Calculated properties

Calculations on an ordered monolayer of the amine C10H6F17N (R-NH2 → RNH2*, R = 1H,1H,2H,2H-perfluorodecyl) on bare Pd(111) (3.05 molecules per nm², 1 per cell) with optB88-vdW on rev-vdW-DF2 geometries (remark: not checked against measurements; r2SCAN+rVV10's magnetism here may be an artefact) yield a reaction energy per molecule (from the uncoated surface and the gas, negative if favourable) of -2.14 eV. With r2SCAN, we obtain for Pd diffusing by the vacancy mechanism in TiRu (Pm-3m) (on Ru's site, paired with a vacancy of Ru) (remark: not checked against measurements; an upper bound; activation energies built on it missed their lab check) a migration barrier (in all three dimensions) of 4.17 eV and a top of the highest hop in which the guest moves (above the lowest guest-vacancy pair) of 3.72 eV. With HSE06, we obtain for the V$_{\mathrm{O}}$-La$_{\mathrm{Zr}}$ associate in ZrSiO$_4$ (I4$_1$/amd) (charge +2, spin 1/2, about C1 symmetry, nucleus: Si with 4 O at 1.60 to 1.65 Å, 1.65 Å from the atom with the most spin) (remark: the defect's images may have set the spin's place) a net spin on the atom (in its Voronoi cell) of -0.009 electrons, a net s spin on the atom (in its PAW sphere) of -0.003 electrons and a net p spin on the atom (in its PAW sphere) of -0.007 electrons. With LAK with a full core hole on r2SCAN geometries, we obtain for an O atom (neighbours Ga at 1.84 Å (which has 4 O), In at 2.08 Å (5 O), In at 2.19 Å (5 O); 2.13 Å from the defect) at an O vacancy (charge +2; the missing O was bonded to 2 In and 1 Ga; nearest metals Ga at 2.0 Å, In at 2.3 Å, In at 2.6 Å, Ga at 2.9 Å and Ga at 3.7 Å) in amorphous In-Ga oxide (In:Ga = 2:1) (1 eV broadening, energy scale calibrated to ZnO's measured peak) (remark: such values missed their lab check; a learned potential made the glass) an onset of the O K-edge absorption (where the cross-section reaches 0.25 Mb) of 531.62 eV, a centroid of the O K-edge absorption (over 528 to 548 eV) of 538.25 eV, a peak energy of the O K-edge absorption (1st of 3 peaks) of 534.4 eV, a peak energy of the O K-edge absorption (2nd of 3 peaks) of 537.8 eV and a peak energy of the O K-edge absorption (3rd of 3 peaks) of 543.9 eV. Calculations on the gas-phase dissociative ionization e⁻ + SbMe2(tBu) → SbMe2 + tBu⁺ + 2 e⁻ with r2SCAN-D4//ωB97X-D3(BJ) (remark: not checked against measurements) yield a thermochemical threshold energy at 0 K of 8.63 eV. With r2SCAN, we obtain for Re diffusing by the vacancy mechanism in MoSi$_2$ (I4/mmm) (on Mo's site, paired with a vacancy of Mo, rich limits set by the pure elements or spontaneous vacancies, ignoring other compounds) (remark: this method missed its lab check; may not be converged with the cell's size; a structure wasn't relaxed in its final electronic state; an upper bound; diffusion in real samples may be far faster) an activation energy of diffusion with equilibrium vacancies (Mo-rich) of 10.36 eV and an activation energy of diffusion with equilibrium vacancies (Si-rich) of 8.95 eV. Calculations on a short-circuited W(110)/Hf$_{0.5}$Zr$_{0.5}$O$_2$(001)/W(110) capacitor with a polar Pca2_1 film (8 cation planes thick, ordered alloy, bcc W strained to fit the film, abrupt single-domain model, polarization counted from cubic fluorite, with Al in place of all the outermost cations and 1/2 O removed for each outermost cation at its top interface, at the top electrode) with PBEsol on r2SCAN+rVV10 geometries (remark: the same calculation in r2SCAN+rVV10 missed its lab check; includes any change in the interface's bonding) yield a change in the electron barrier on polarization switching (pointing away from the electrode minus toward it) of 0.75 eV. Calculations on one impact of a neutral 15 eV Ar atom on Cl:Si$_{0.5}$Ge$_{0.5}$(100)-2×1 with one terminal Cl on each of the two atoms of every dimer (incident along the normal, aimed at a point 0.1 Å from the middle of the widest gap between the top atoms, on a line that passes 1.85 Å from Ge 1.2 Å below the top and 0.23 Å from Ge 2.5 Å below the top, slab at 0 K) with r2SCAN molecular dynamics (remark: not checked against measurements; one trajectory, not a mean) yield a number of the slab's bonds left broken of 0.00. With ωB97M-V/SMD//B3LYP-D4, we obtain for the Si-H cleavage reaction between the F⁻ anion and silicon in aqueous media (cluster model: Si(SiH$_3$)$_3$-H) (4 further explicit waters, etchant at 1 mol/L, associative path) (remark: this method missed its lab check) a gas-phase electronic part of the Gibbs energy barrier at 25 °C of 60.4 kJ/mol, a continuum solvation part of the Gibbs energy barrier at 25 °C of 19.9 kJ/mol, a zero-point part of the Gibbs energy barrier at 25 °C of -6.7 kJ/mol, a thermal enthalpy part of the Gibbs energy barrier at 25 °C of 4.7 kJ/mol and an entropic (-TΔS) part of the Gibbs energy barrier at 25 °C of 43.1 kJ/mol. Calculations on the reaction Si-N + H2 → Si-H + H-N of one molecule with one Si-N bond in hydrogenated a-SiCN containing 21 atom % H (Si$_{46}$N$_{32}$C$_{26}$H$_{28}$ supercell) (mean over 3 typical bonds) with r2SCAN+rVV10 (remark: barely checked against measurements; the glass is a bond-switching model; this glass's gap and easiest reactions may be those of defects; probably about 0.2 eV too low, to judge by coupled cluster on molecules; many such bonds gave no path; at some sites the attacked bond doesn't fully break) yield a transition-state energy (relative to the free gas and the empty glass) of 2.44 eV and an activation barrier (from the molecule's lowest state beside the bond) of 1.58 eV. Calculations on F-43m GaP with [Se_P] = 1.5×10²¹ cm⁻³ (6.25% of P sites) (periodic array of neutral dopants, at the undoped r2SCAN lattice, no spin-orbit coupling) with r2SCAN (remark: the same calculation in HSE06 missed its lab check) yield a calculated change in the band gap on doping (between the host-like band edges) of -0.012 eV. Calculations on Sn on Si's site next to interstitial H in alpha-quartz SiO2 (P3221) (net spin 0 μB at charge +1 and 1 μB at charge 0) with DD-r2SCAN (remark: one vibration describes it poorly; such values missed their lab check) yield a Huang Rhys factor (charge +1, from the geometry of charge 0) of 94, an effective phonon energy (charge +1, along the +1/0 configuration coordinate) of 22 meV, a Huang Rhys factor (charge 0, from the geometry of charge +1) of 75, an effective phonon energy (charge 0, along the +1/0 configuration coordinate) of 26 meV and an emission width at 0 K (hole capture at charge 0) of 0.60 eV. Calculations on InGaZnO$_4$ (space group R3m) doped with 3.1×10²¹ cm⁻³ Br on 6.25% of the O sites (crystal with Ga and Zn in separate layers, periodic array of neutral dopants, site beside 1 Ga and 3 Zn, at the undoped r2SCAN lattice, site symmetry 3m, no spin-orbit coupling) with TASK on r2SCAN geometries (remark: not checked against measurements; the structure may be peculiar to so small a cell) yield a Fermi level above the conduction band edge (undoped host with as many electrons in rigid bands) of 1.899 eV and a density of states at the Fermi level (undoped host with as many electrons in rigid bands) of 3.3e+21 per eV per cm³. With HSE06 on r2SCAN geometries, we obtain for an O atom (bonded to 3 In and 1 Zn; 2.31 Å from the defect) at an O vacancy holding two H (charge 0; as two H on metals; the missing O was bonded to 4 In; nearest metals In at 1.9 Å, In at 2.1 Å, In at 2.4 Å, In at 2.6 Å and In at 3.4 Å) in amorphous oxide of In and Zn in the atomic ratio 2:1 (remark: such values missed their lab check; a learned potential made the glass) a quadrupole coupling C_Q of ¹⁷O of 3.36 MHz. Calculations on single-layer Ga$_2$O$_3$ with an α-In$_2$Se$_3$-type structure (in a form with sixfold metals and the middle anion centred (AbCaB), on the polar form's lattice) with LDA (remark: not checked against measurements) yield an energy relative to the polar form of 73.75 meV per 5-atom cell. With PBEsol on HSE06 geometries, we obtain for Os$_{\mathrm{Zr}}$ in baddeleyite (ZrO$_2$) (charge -3, spin 1/2, about C1 symmetry, nucleus: Zr with 7 O at 2.10 to 2.25 Å, 2.9 Å from the atom with the most spin) (remark: hardly checked against measurements for such a metal; this charge is never the stable one; the isotropic part lacks core polarization) an axial ⁹¹Zr hyperfine coupling b (A∥ = a + 2b) of 0.93 MHz. With r2SCAN+rVV10//rev-vdW-DF2, we obtain for the reaction MoO2(acac)2* → MoO(acac)2* + O* on Mo(321) precovered with 5.4 CH3 per nm² (1.67 nm² cell, acac: acetylacetonate) (remark: the same calculation in rev-vdW-DF2 missed its lab check on clean surfaces' barriers; the barrier may be far too high, as the path may not begin at the reactant's lowest pose; the layer rearranges into a higher form than its reference, and a lower one may exist; the search may have missed a lower arrangement of the layer) an energy of the transition state relative to the gas-phase reactant of -3.80 eV. With HSE06 ΔSCF on r2SCAN geometries, we obtain for the Ge$_{\mathrm{Si}}$-F$_{\mathrm{C}}$ associate in 4H-SiC (P6$_3$mc) (4H polytype, charge +1, on the C site with 4 Si at 1.89 Å and the Si site with 4 C at 1.89 to 1.90 Å, atom: F with 2 Si at 1.79 to 1.80 Å, part of the defect) (remark: such values missed their lab check, which had only other elements) a core-level F 1s binding-energy shift (relative to F on C's site at charge +1) of 0.00 eV. With rev-vdW-DF2//r2SCAN+rVV10, we obtain for the reaction F* + SiF3* → SiF4 (ligand's removal by a reducing agent's fragment; following SiF4 → SiF3* + F*; the grafted Si is bonded to three Ta of the surface) on bare Ta(110) (1.23 nm² cell) (remark: not checked against measurements; a higher saddle may lie on the way; its electronic state is in doubt; other bonds change too) an overall barrier (largest rise from any state to a later one, desorption included) of 1.81 eV. With r2SCAN ΔSCF on HSE06 geometries, we obtain for a Si atom (bonded to 3 O at 1.63 to 1.64 Å and 1 N at 1.72 Å; bonded to the added O; 2.7 Å into the amorphous Si4O5N2 from the interface) at an N dangling bond (backed by two Si) with O in place of the N (charge 0; 3.6 Å into the amorphous Si4O5N2 from the interface) in a stack of Si$_4$O$_5$N$_2$/Si(001) stack (remark: atoms' shifts narrowly missed their lab check; one small model of the interface; the frozen core made Si's shifts 12% too large in test molecules) a core-level Si 2p binding-energy shift (relative to the same atom without the defect) of 0.40 eV. Calculations on gaseous VCp(OH)⁺ (triplet, cation of: (cyclopentadienyl)(hydroxo)vanadium) with ωB97X-D3(BJ) yield a Hirshfeld charge on the V atom of 0.67 e, a Hirshfeld charge on the cyclopentadienyl ligand of 0.39 e, a Hirshfeld charge on the hydroxo ligand of -0.06 e, a Hirshfeld spin population on the V atom of 1.99, a Hirshfeld spin population on the cyclopentadienyl ligand of 0.04 and a Hirshfeld spin population on the hydroxo ligand of -0.03. With RPBE//r2SCAN+rVV10, we obtain for the reaction S(g) → S(surface) on W(110) slab, initially bare, with S surface coverage of 4.7 atoms per square nanometre (0.85 nm² cell) (remark: r2SCAN+rVV10 missed its lab check) a mean reaction energy (from zero up to this coverage) of -5.68 eV. With rev-vdW-DF2, we obtain for CH$_2$CHCH$_2$ on the Ni/Si-terminated NiSi(010) surface (b < a < c setting) (remark: this method missed its lab check) a formation energy (against CH4(g) and H2(g)) of 1.59 eV. With r2SCAN, we obtain for an O atom (bonded to 1 In and 3 Zn; 2.63 Å from the defect) at an O vacancy (charge 0; the missing O was bonded to 2 In and 2 Zn; nearest metals Zn at 1.5 Å, Zn at 1.6 Å, In at 2.3 Å, In at 2.6 Å and Zn at 2.9 Å) in amorphous oxide of In and Zn in the atomic ratio 1:2 (remark: not checked against measurements; a learned potential made the glass; with the core hole its sign may differ) an initial-state O 1s binding-energy shift (relative to its element's mean in the defect-free film) of -0.28 eV and an initial-state O 1s binding-energy shift (relative to the same atom without the defect) of 0.31 eV. With HSE06 on r2SCAN geometries, we obtain for an H atom (neighbours Ga at 1.55 Å (which has 3 O), Zn at 1.93 Å (4 O), Zn at 2.15 Å (4 O); nearest O at 2.33 and 2.37 Å) at an O vacancy with one H 3.9 Å away (charge -1; as H on metal; the missing O was bonded to 2 Ga and 2 Zn; the metals nearest to the vacant site are Ga at 1.4 Å, Ga at 1.7 Å, Ga at 2.1 Å, Ga at 3.0 Å and Ga at 3.6 Å) in amorphous oxide of Ga and Zn in the atomic ratio 5:1 (remark: such values missed their lab check, which had only other elements; a learned potential made the glass; metals trap two of the electrons) a quadrupole coupling C_Q of ²H of 0.085 MHz and a field-gradient asymmetry η of 0.26. With PBEsol, we obtain for an isolated Nb adatom on the bare AlN(10-10) surface (unreacted with the surface) (remark: the same calculation in r2SCAN+rVV10 missed its lab check; the program warned about an electronic state) a binding energy against the free atom (positive if bound) of 4.39 eV. With r2SCAN on r2SCAN+rVV10 geometries, we obtain for a surface Hf atom (bonded to 4 O and 2 F, and to O of the adsorbate; 1.1 Å below the adsorbate-free surface's top heavy atom) beside adsorbed atomic O on F-terminated monoclinic HfO$_2$(001) (7.6 bridging F/nm²) (coverage 0.95 per nm²) (remark: one of several forms of this termination; the surface is metastable, as it has a lower form) a Bader charge of Hf (ground state) of 2.67 e and a Bader charge of Hf (with the core hole, counting its charge) of 2.84 e. With TASK on r2SCAN+rVV10 geometries, we obtain for a short-circuited Ru(0001)/Hf$_{0.5}$Zr$_{0.5}$O$_2$(111)/Ru(0001) capacitor with a polar Pca2_1 film (6 cation planes thick, ordered alloy, hcp Ru strained to fit the film, abrupt single-domain model, polarization counted from cubic fluorite, with Nb in place of the metal of the electrode's first plane at its top interface, polarized away from the top interface) (remark: not checked against measurements) an out-of-plane electric field in the film (negative if it opposes the polarization) of 7.9 MV/cm. Calculations on Ge-doped t-Hf$_{0.75}$Zr$_{0.25}$O$_2$ (P42/nmc, 6.25% Ge on cation sites) (stress-free, one quasi-random Hf23Zr7Ge2O64 cell) with LDA (remark: the same calculation in r2SCAN+rVV10 missed its lab check; the cell is held, and may deform if free) yield a mean static permittivity (at fixed strain) of 42.7, a lowest principal static permittivity (at fixed strain) of 20.1, a middle principal static permittivity (at fixed strain) of 52.2 and a highest principal static permittivity (at fixed strain) of 55.8. With r2SCAN+rVV10, we obtain for the band of the antisymmetric C-H stretch of CH3 bonded to Sn (6 modes per cell) at the reacting site before the step O-SnMe3* + H2O → O-SnMe2(OH)* + CH4 (earlier: SnMe4 binds at O-H and loses Me as CH4) on amorphous InGaZnO4 with 6.9 OH per nm² (1.2 nm² cell) (remark: such values missed their lab check in r2SCAN+rVV10; one small patch, and a learned potential made the glass) a harmonic wavenumber (intensity-weighted mean) of 3132 cm-1, an anharmonic wavenumber (Morse estimate) of 3004 cm-1 and a harmonic wavenumber with D in place of H of 2319 cm-1. Calculations on a Ga atom (bonded to 4 O; 3.92 Å from the defect) at an O vacancy with one H 3.2 Å away (charge -1; as H on metal; the missing O was bonded to 3 Ga; the metals nearest to the vacant site are Ga at 1.6 Å, In at 1.8 Å, Ga at 2.1 Å, Ga at 3.1 Å and Ga at 3.4 Å) in amorphous oxide of In and Ga in the atomic ratio 1:5 with r2SCAN (remark: not checked against measurements; a learned potential made the glass; metals trap two of the electrons, and in HSE06 such forms are almost never as stable as charge +1; without the cell's charged background, about 0.2 eV higher per unit of positive charge; with the core hole its sign may differ) yield an initial-state Ga 1s binding-energy shift (relative to its element's mean in the defect-free film) of 0.05 eV and an initial-state Ga 1s binding-energy shift (relative to the same atom without the defect) of 0.10 eV. Calculations on the C$_{\mathrm{i}}$-B$_{\mathrm{Si}}$ associate in Si (net spin 0 μB at charge +1 and 1 μB at charge 0) with HISS (remark: one vibration describes it poorly; such barriers missed their lab check, and real ones can be far lower) yield a classical capture barrier from the configuration-coordinate curves (hole capture at charge 0) of 0.00 eV.